We ran LDA on a 180°-twisted (antiparallel) ZrSe<sub>2</sub> bilayer whose stacking slides from AbC AcB to AbC BaC (at -4% biaxial strain, sites lettered from the bottom, anions in capitals) (remark: not checked against measurements; rough, as the gap is nearly or fully closed; the LDA lacks long-range dispersion) and found that its interlayer binding energy is 14.54 meV/Å².